HSE06-D3(BJ) on r²SCAN+rVV10 geometries predicts that HfSSe(S-Hf-Se)/SnS2, halfway between AbC AcB and AbC BaC, HfSSe on top and its atoms listed from the bottom (sites lettered from the bottom, anions in capitals, strained to a common lattice) (remark: not checked against measurements) has an out-of-plane potential difference (top minus bottom, in vacuum) of -24.2 mV.
r2SCAN meta-GGA gives a Zn atom (bonded to 4 O; 2.70 Å from the defect) at interstitial H (charge -1; as H on metal; nearest metals Ga at 1.6 Å, In at 2.3 Å, Zn at 2.7 Å, In at 2.8 Å and In at 3.3 Å) in amorphous oxide with a metal composition of In:Ga:Zn = 3:2:1 (remark: not checked against measurements; a learned potential made the glass; usually not the lowest form at this charge; without the cell's charged background, about 0.2 eV higher per unit of positive charge; with the core hole its sign may differ) an initial-state Zn 1s core-level shift (CLS) from the mean Zn binding energy in the defect-free film of -0.01 eV and a defect-induced initial-state shift in the Zn 1s binding energy of the same atom of 0.08 eV.